Calculated properties

Within PBEsol, the LiMgBN2(100) surface in I-4m2 (3.8 Å slab) is found to have a γ_surf of 0.7 J/m^2. the LaAuGaAl2(100) surface in Imm2 (8.6 Å slab) was studied in r2SCAN, where its γ_surf equals 1.2 J/m^2. the BaMgPdAl(11-20) surface in R3m (6.7 Å slab) was studied in HSE06 (remark: doubtful: it includes the strain energy of another functional's geometry), where its γ_surf equals 0.7 J/m^2. Within MACE-MPA-0 (machine-learned potential), the TiAg2Al(110) surface in P4/mmm (8.4 Å slab) is found to have a γ_surf of 1.1 J/m^2. Within vdW-DF-cx, the Au2Ag3(001) surface in C2/m (4.5 Å slab) (remark: doubtful: it includes the strain energy of another functional's geometry) is found to have a γ_surf of 1.5 J/m^2. Within PET-OMat-S (machine-learned potential), the CoNiCu(100) surface in P4/nmm (6.2 Å slab) is found to have a γ_surf of 2.2 J/m^2. the InAl3As2Sb2(11-20) surface in P3m1 (4.2 Å slab) was studied in optB88-vdW (remark: doubtful: it includes the strain energy of another functional's geometry), where its γ_surf equals 0.5 J/m^2. Within HSE12s, the Nb3TiC2Ge2(11-20) surface in P3m1 (6.3 Å slab) (remark: doubtful: it includes the strain energy of another functional's geometry) is found to have a γ_surf of 2.5 J/m^2.